With Boltzmann equation in r²SCAN, we obtain for tetragonal ZrO$_2$ a relative coherence contribution to the lattice thermal conductivity at 300 K (BTE, r2SCAN) of 9.72 %, a ratio of maximum to minimum directional lattice thermal conductivity at 300 K from the Boltzmann transport equation with the r2SCAN functional of 1.40, a lattice thermal conductivity along the least conductive direction at 300 K (BTE, r2SCAN) of 3.93 W/mK, a mean phonon Γ/ω at 300 K (r2SCAN BTE) of 5.54 % and a r²SCAN-calculated mean κ$_{ph}$ at 300 K of 4.97 W/mK. When it is measured, the thermal conductivity is 3 W/(m K) (tetragonal, ceramic, yttria-stabilised (Y-TZP)).
With the Bethe-Salpeter equation for an X-ray absorption spectrum (on r²SCAN's bands), we obtain for Sb$_4$Se$_3$S$_3$ [Pmc2$_1$] a BSE absorption cross-section at the first S K-edge peak of 0.32 Mb.